First-principles data

InAlSb2 in Cm by DFT (PBE) → atomic volume 25.8 Å³/atom